DFT results

DFT (r2SCAN) predicts that Cu2YO4 (space group I41/a, #88) has a bulk over shear modulus of 2.45, a longitudinal sound speed of 6.64 km/s, a transverse sound speed of 3.42 km/s, a mean sound speed of 3.83 km/s, a Debye temperature of 515 K and a minimum lattice thermal conductivity of 1.5 W/(m K). DFT (r2SCAN) predicts that Hf3IrAl3Si2 (space group P-62m) has an electrons per atom (filled shells, Hf 5d) of 3.2, a band centre from the Fermi level (filled shells, Hf 5d) of -2.91 eV, an electrons per atom (filled shells, Ir 5d) of 8.1, a band centre from the Fermi level (filled shells, Ir 5d) of -3.86 eV, an electrons per atom (filled shells, Al 3p) of 2.2 and a band centre from the Fermi level (filled shells, Al 3p) of -4.58 eV.